Formula & Space group & System & Functional & Volume [Å³ per atom] \\
\hline
AuGeAs$_{2}$ & C2/m & -0.75% biaxial strain in the (010) plane & r²SCAN & 20.0 \\
BiSb$_{3}$Ge$_{2}$O$_{10}$ & P1 & - & PBEsol & 14.4 \\